r2SCAN+rVV10 run on ZnTe (P6422), Cr substituting for Zn, 1 in 12 finished: total magnetic moment per cell = 4 μB, maximum local spin moment = 3.838 μB
DFT-r2SCAN run on KCuS (P63/mmc), Ba substituting for K, 1 in 8 (remark: doubtful: the moment doesn't fit the electron count, so bands are partly filled on this k-mesh) finished: total magnetic moment per cell = 0.624 μB, maximum local spin moment = 0.113 μB
r2SCAN+rVV10 run on Pb2NaO6I (P21/c), F_O center (site 3 of 3), sublattice concentration 1/24 finished: total magnetic moment per cell = 1 μB, maximum local spin moment = 0.181 μB
DFT-PBEsol run on MnCaSrO4 (I4mm), Vac_Sr^× center, supercell size: 28 atoms (remark: doubtful) finished: total magnetic moment per cell = 0.372 μB, maximum local spin moment = 2.050 μB
DFT (LDA) run on GeS2 (I-42d), Cu_Ge center, sublattice concentration 1/10 (remark: doubtful: the moment doesn't fit the electron count, so bands are partly filled on this k-mesh) finished: total magnetic moment per cell = 0.601 μB, maximum local spin moment = 0.069 μB
r2SCAN+D3(BJ) run on BeZnSe2 (Pna21), Cl substituting for Se (site 1 of 2), 1 in 16 finished: total magnetic moment per cell = 1 μB, maximum local spin moment = 0.141 μB
optB88-vdW run on rhombohedral BiFeO3 (R3c), Cr substituting for Bi, 1 in 8 finished: total magnetic moment per cell = 3 μB, maximum local spin moment = 3.624 μB
DFT-PBEsol run on LiSc2NbO6 (R3), Pb substituting for Li, 1 in 4 finished: total magnetic moment per cell = 1 μB, maximum local spin moment = 0.283 μB
BLYP run on MgBaS2O8 (R-3), Vac_Ba^× center, supercell size: 48 atoms finished: total magnetic moment per cell = 2 μB, maximum local spin moment = 0.092 μB
LDA+U run on SrCrF4 (I4/mcm), S substituting for F, 1 in 16 finished: total magnetic moment per cell = 15 μB, maximum local spin moment = 3.804 μB
RS-DDH run on Ga3BP4 (P-4m2), Cd_Ga center (site 2 of 2), sublattice concentration 1/12 (remark: doubtful) finished: total magnetic moment per cell = 0.500 μB, maximum local spin moment = 0.052 μB
r2SCAN+rVV10 run on Zn5Cd5S8Se2 (Cm), Vac_Zn^× center (site 2 of 5), supercell size: 40 atoms (remark: doubtful: the moment doesn't fit the electron count, so bands are partly filled on this k-mesh) finished: total magnetic moment per cell = 0.990 μB, maximum local spin moment = 0.267 μB
DFT-r2SCAN run on anatase (TiO2), K substituting for Ti, 1 in 10 finished: total magnetic moment per cell = 3 μB, maximum local spin moment = 0.749 μB
r2SCAN+rVV10 run on CsB3H8 (Cmcm), neutral Cs vacancy, 72-atom cell finished: total magnetic moment per cell = 1 μB, maximum local spin moment = 0.077 μB
r2SCAN+D3(BJ)-ATM run on CaWO4 (C2/c), Lu substituting for Ca, 1 in 4 finished: total magnetic moment per cell = 1 μB
DFT (LDA) run on CsLaPbF6 (P3), neutral F interstitial, 27-atom cell (remark: doubtful) finished: total magnetic moment per cell = 0.000 μB, maximum local spin moment = 0.000 μB
optPBE-vdW run on AlAgS2 (P3m1), Sn_S center (4-fold site), sublattice concentration 1/18 (remark: doubtful) finished: total magnetic moment per cell = 0.221 μB, maximum local spin moment = 0.061 μB
AM05 run on MgB4 (Pnma), Fe_B center (6-fold site), sublattice concentration 1/32 (remark: doubtful: the moment doesn't fit the electron count, so bands are partly filled on this k-mesh) finished: total magnetic moment per cell = 0.503 μB, maximum local spin moment = 0.250 μB
DFT-r2SCAN run on NaC4N3 (P-1), O_N center (site 1 of 3), sublattice concentration 1/18 finished: total magnetic moment per cell = 1 μB, maximum local spin moment = 0.201 μB
LAK run on Ba2OTe (P4/nmm), Sb substituting for Te, 12.5% Sb finished: total magnetic moment per cell = 1 μB, maximum local spin moment = 0.269 μB
DFT-PBEsol run on In7As2Sb5 (P1), Sb_i^× center, supercell size: 42 atoms (remark: doubtful) finished: total magnetic moment per cell = 0.500 μB, maximum local spin moment = 0.094 μB
PBEsol+SOC run on FeLa2LiO6 (R-3), Bi_Li center, sublattice concentration 1/4 (remark: not the ground state) finished: total magnetic moment per cell = 13.95 μB, maximum local spin moment = 3.061 μB, magnitude of the largest atomic orbital magnetic moment = 0.218 μB
DFT-PBEsol run on ZrV2MnO6 (R3), Zr_Mn^× center, supercell size: 40 atoms finished: total magnetic moment per cell = 3 μB, maximum local spin moment = 3.934 μB
DFT-PBEsol run on thortveitite-type Sc2Ge2O7, vanadium at the germanium position, 12.5% V-doped finished: total magnetic moment per cell = 1 μB, maximum local spin moment = 0.718 μB
PBEsol+D3 run on RbLiCd3O4 (Cm), neutral Li-on-Cd antisite (site 3 of 3), 27-atom cell finished: total magnetic moment per cell = 1 μB, maximum local spin moment = 0.329 μB
DFT-PBEsol run on SrPuO4 (R-3m), neutral Pu-on-Sr antisite, 24-atom cell finished: total magnetic moment per cell = 14 μB, maximum local spin moment = 3.182 μB
DFT-r2SCAN run on PtRb2Br2I4 (I4/mmm), Se_Br center, sublattice concentration 1/8 finished: total magnetic moment per cell = 1 μB, maximum local spin moment = 0.520 μB
DFT-r2SCAN run on scheelite-type MoCaO4, Cu_Ca center, sublattice concentration 1/4 finished: total magnetic moment per cell = 1 μB, maximum local spin moment = 0.690 μB
DFT-PBEsol run on CuBS2 (I-42d), Pt substituting for B, 1 in 8 finished: total magnetic moment per cell = 0.919 μB, maximum local spin moment = 0.228 μB
r2SCAN+D4 run on Mg3CaO4 (Pmmm), N_O center (site 2 of 3), sublattice concentration 1/16 finished: total magnetic moment per cell = 1 μB, maximum local spin moment = 0.686 μB
DFT-HSE06 run on 3R beta-CuCNS (R3m), B substituting for C, 1 in 13 (remark: doubtful) finished: total magnetic moment per cell = 1 μB
HISS run on Bi2Sb4S4Te5, Sn_Bi center (next to 2 S and 4 Te) in a sheet, sublattice concentration 1/4 (remark: doubtful) finished: total magnetic moment per cell = 1 μB